The (010) surface of Fe4Ir3Al (P21/m) (slab: large) was studied in DFT (r2SCAN), where its DFT-r2SCAN adsorption energy of atomic oxygen equals -0.94 eV.
Within DFT (r2SCAN), a (100)-oriented monoclinic Pt$_5$Ge$_2$ surface (C2/c) is found to have a DFT-r2SCAN adsorption energy of atomic oxygen of 1.32 eV, a ΔE_OH* (r2SCAN) of -0.02 eV and a difference in adsorption energy (O minus OH) at the r2SCAN level of 1.34 eV.
Within DFT (r2SCAN), a (0001)-oriented trigonal CoPd surface (P-3m1) (slab: large) is found to have a DFT-r2SCAN adsorption energy of atomic oxygen of 2.47 eV.
a (0001)-oriented trigonal Ni$_{43}$Au$_{14}$Al$_2$ surface (P-3) (slab: large) was studied in DFT (r2SCAN), where its DFT-r2SCAN adsorption energy of atomic oxygen equals 2.81 eV, its ΔE_OOH* (r2SCAN) equals 4.45 eV and its difference in adsorption energy (O minus OOH) at the r2SCAN level equals -1.64 eV.